First-principles data

We ran r2SCAN with half a core hole on the O atom (of those within 4 Å) whose 1s level changes most at an O vacancy (charge 0) in reduced-density amorphous InGaZnO4 (ρ = 5.53 g cm⁻³) (remark: such values missed their lab check; a learned potential made the glass; some sites may ionize in a larger cell; some sites include a lasting rearrangement of the glass) and found that its shift of the onset of the O K-edge absorption (relative to the same atom without the defect, mean over 16 sites) is -0.37 eV, its shift of the onset of the O K-edge absorption (relative to the same atom without the defect, lowest of 16 sites) is -1.15 eV, its shift of the onset of the O K-edge absorption (relative to the same atom without the defect, highest of 16 sites) is 0.69 eV, its scatter (1σ) of the shift of the onset of the O K-edge absorption (over 16 sites) is 0.41 eV, its shift of the onset of the O K-edge absorption (relative to the same atom without the defect, mean over the 3 sites where it's bonded to 2 Ga and 1 Zn) is -0.33 eV and its shift of the onset of the O K-edge absorption (relative to the same atom without the defect, mean over the 5 sites where it's bonded to 1 In, 1 Ga and 1 Zn) is -0.27 eV.